Calculated properties

* Fe1 Ni6 Pt1 [#123], -3% (001) biaxial strain: EAM (force field) atomic volume 11.0 Å3/atom
* Co6 Nb1 Ta1 [#123], +1.6% (001) biaxial strain: MACE-MPA-0 (machine-learned potential) atomic volume 12.3 Å3/atom